First-principles data

Ga₄Mg₆Ba (No. 187), neutral gallium-site vacancy (8-fold site), supercell size: 33 atoms, reference: pure elements by rev-vdW-DF2 (remark: doubtful: it includes the strain energy of another functional's geometry) → E_f 0.95 eV
Ga₃PdSr₂ (No. 187), neutral gallium-on-palladium antisite, supercell size: 24 atoms, reference: pure elements by DFT-LDA (remark: doubtful: it includes the strain energy of another functional's geometry) → E_f 0.21 eV
ZrCuSn (P31m), neutral Cu interstitial, 27-atom cell, from the pure elements by DFT (PBEsol) → E_f 1.56 eV
Al₆NP₄As (No. 6), neutral nitrogen-on-phosphorus antisite (site 1 of 4), supercell size: 24 atoms, reference: pure elements by mBEEF (remark: doubtful: it includes the strain energy of another functional's geometry) → E_f 0.26 eV
GeSi₅ (No. 186), neutral silicon-site vacancy (site 4 of 5), in the germanium-rich limit, using a cell of 48 atoms by HSE06 hybrid DFT (remark: doubtful: the cell, or its vacuum, may be too small for this result) → E_f 3.08 eV
NbTi₄CN₄ (No. 160), neutral nitrogen-site vacancy (site 4 of 4), supercell size: 40 atoms, reference: pure elements by SOGGA11 (remark: doubtful: it includes the strain energy of another functional's geometry) → E_f 2.06 eV
ordered Cd₀.₅Zn₀.₅Se₀.₅Te₀.₅ (No. 24), neutral tellurium-site vacancy (site 2 of 2), supercell size: 32 atoms, reference: pure elements by r2SCAN meta-GGA → E_f 2.87 eV
ordered AlAs₀.₇₅Sb₀.₂₅ (No. 156), neutral aluminum-on-arsenic antisite (site 4 of 6), supercell size: 64 atoms, reference: pure elements by mBEEF (remark: doubtful: it includes the strain energy of another functional's geometry) → E_f 3.66 eV
Hf2Mo3Si (P63/mmc), neutral Si-on-Hf antisite, 36-atom cell, from the pure elements by r2SCAN meta-GGA → E_f 1.65 eV
TaHf₂Mg₃N₆ (No. 12), neutral interstitial oxygen atom, supercell size: 36 atoms, reference: pure elements by SOGGA (remark: doubtful: it includes the strain energy of another functional's geometry) → E_f -0.11 eV
Zn₂Si₃O₈ (No. 12), neutral silicon interstitial, supercell size: 39 atoms, reference: pure elements by SevenNet-l3i5+D3(BJ) (machine-learned potential) → E_f 0.71 eV
ZrHfCSb (No. 186), neutral antimony-site vacancy, supercell size: 32 atoms, reference: pure elements by PET-MAD-S 1.6 (machine-learned potential) → E_f 2.10 eV
In₆TeS₂Se₃ (No. 8), neutral tellurium-on-sulfur antisite (site 2 of 2), supercell size: 36 atoms, reference: pure elements by r2SCAN+D3(BJ) → E_f 0.73 eV
VNb₄N₅ (No. 187), neutral interstitial hydrogen atom, supercell size: 40 atoms, reference: pure elements by vdW-DF2 (remark: doubtful: it includes the strain energy of another functional's geometry) → E_f 1.17 eV
NpSi3 (P4/mmm), neutral Si vacancy (site 2 of 2), 32-atom cell, Si-rich by r2SCAN meta-GGA (remark: doubtful: it includes the strain energy of another functional's geometry) → E_f 0.70 eV
CdHg2Zn3S6 (P3m1), neutral S vacancy (next to 1 Hg and 3 Zn), 48-atom cell, from the pure elements by PET-OMAD-S (machine-learned potential) → E_f 2.23 eV